Calculated properties

- GeI3 in No. 148, at p = 4 GPa: rev-vdW-DF2 theoretical minimum direct band gap 1.392 eV
- Na4LiI5 in R-3m, -1% biaxial strain in the (11-20) plane: GGA-PBEsol theoretical minimum direct band gap 3.652 eV
- SrCF in No. 12, biaxial ε∥ = -4.5%, (001) plane: HSEsol theoretical minimum direct band gap 5.247 eV
- C12H8O2S in No. 15: HSE06+D3 theoretical minimum direct band gap 3.841 eV